Computed values

formula	space group	theory	main peak of electron energy loss by TDDFT [eV]
Cl3Na	Pnma	time-dependent r2SCAN	21.4
IrSi4Tc3	R3	time-dependent LDA	23.6
BeCl4Mg	Cmcm	time-dependent LDA	21.2
Cl2Mg	Pnma	time-dependent LDA	20.1
AlSi5TcW2	I4mm	time-dependent LDA	21.7
MgSiS4	C2/m	time-dependent LDA	19.4
NTi	-	time-dependent LDA	24.6
BNbOs	P-62m	time-dependent LDA	25.5
Cs2RbAlCl6	Fm-3m	time-dependent LDA	22.2
AlBeCl7Mg	R3	time-dependent LDA	19.4